TiTa2NbC4 in R3m by GGA-PBE -> elastic constant C33 532.4 GPa, elastic constant C44 231.5 GPa
BeZn2S3 (beryllium zinc sulfide) in No. 156, (11-20) surface plane, 3.7 Å thick film by HSE06@PBE -> calculated E_g 4.57 eV
Hf2Zr2C3N in No. 12, substitutional Nb on the Zr site, ε_biaxial = +0.8%, strain plane (10-10) in the ordered-cell basis, Nb doping level 25% by r²SCAN -> near-Fermi-level density of states (DOS, window half-width ≈ 0.4 eV) 0.233 states/eV per atom
Sc3AlIn2N6 in C2/m by WC (remark: doubtful: it includes the strain energy of another functional's geometry) -> energy relative to the composition-weighted average of ScInN2 and ScAlN2 in their C2/m forms 11.51 meV per atom
GeAsSe, substitutional In on the Ge site (site 2 of 2) in a sheet, 1 out of 8 by r²SCAN+D3(BJ) -> E_vac − E_CBM 5.74 eV
ordered NbAs0.5P0.5 in No. 44 by PET-OMat-S (machine-learned potential) -> average volume per atom 17.0 Å3/atom
rock-salt NaCl in No. 225, (001) surface plane, 8.4 Å thick film by HSE06@PBE -> calculated E_g 6.35 eV [experimental value: bulk NaCl (NaCl type, Fm-3m): band gap = 8.5 eV]
Ti2NbN3 in I4/mmm, (001) surface, 19.4 Å film by revPBE -> near-Fermi-level density of states (DOS, window half-width ≈ 0.2 eV) 0.449 states/eV per atom
ordered Bi2Se1.5Te1.5 in No. 8, neutral Se-on-Bi antisite (site 1 of 4), 30-atom host supercell by r²SCAN+D3(BJ) (remark: doubtful) -> net spin magnetisation per cell 0.333 Bohr magnetons, maximum site-projected spin moment 0.088 Bohr magnetons
intermetallic Ir3Rh in No. 12 by PET-OMat-S (machine-learned potential) -> ΔE_f -0.02 eV atom⁻¹
C14 Laves phase BaMg2, (10-10) surface plane, 11.4 Å thick film by r²SCAN -> near-Fermi-level density of states (DOS, window half-width ≈ 0.2 eV) 0.908 states/eV per atom
MgSiAs2, (11-20)-oriented film, ~10 Å thick, indexed on the ordered crystal's axes by GGA-PBEsol -> calculated E_g 0.42 eV
intermetallic NiAl3 in No. 11, (010) surface plane, 8.6 Å thick film by WC -> vacuum work function 4.27 eV
NbMoS4 (niobium molybdenum sulfide) in No. 187, neutral S vacancy (next to 3 Nb), 24-atom host supercell by LDA -> near-Fermi-level density of states (DOS, window half-width ≈ 0.4 eV) 0.284 states/eV per atom
RbTlO (rubidium thallium oxide) in No. 129, substitutional P on the O site, 1 out of 8 by PBE+D4 (remark: doubtful) -> net spin magnetisation per cell 1 Bohr magnetons
NbN (niobium nitride) in No. 109, (110) surface plane, 6.2 Å thick film by GGA-PBE -> E_vac − E_CBM 2.81 eV
ordered Si0.25Ge0.75O2 in No. 156 by LDA -> average volume per atom 19.4 Å3/atom
β-Si3N4, (0001) surface plane, 7.3 Å thick film by r²SCAN+D3(BJ) -> IP 5.95 eV
Ta2VSi6 (tantalum vanadium silicide) in No. 21, (001) surface plane, 19.4 Å thick film by GGA-PBEsol -> vacuum work function 4.06 eV
ZrMo3Te8 (zirconium molybdenum telluride) in No. 6, substitutional Bi on the Te site (site 3 of 8), 1 out of 16 by LDA -> near-Fermi-level density of states (DOS, window half-width ≈ 0.4 eV) 0.520 states/eV per atom
TeSe in No. 5 by LDA -> ΔE_f 0.00 eV atom⁻¹
Cu4SO in No. 215 by PBE+U -> average volume per atom 16.4 Å3/atom
CdBrCl in No. 8 by PBE+D3(BJ) -> average nearest-neighbor distance around Cl (CN = 3) 2.670 Å, average nearest-neighbor distance around Br (CN = 3) 2.778 Å
MoSeTe in P-3m1, sheet, 1 layer by PET-OMat-S+D3(BJ) (machine-learned potential) -> cleaving energy 0.57 J m-2